First-principles data

We ran RPBE ΔSCF on r²SCAN+rVV10 geometries on a Br atom (bonded to Si) of intact adsorbed SiBr4 on bare Ru(0001) surface (coverage 0.99 per nm²) (remark: not checked against measurements; at best metastable, as a reacted form is lower; a charge-transfer final state, so the main line may lie higher) and found that its ΔBE(Br 3d5/2) vs. Br bonded to Si in SiBr₄(g) (adsorbate-free surface work function Φ added) is -1.65 eV.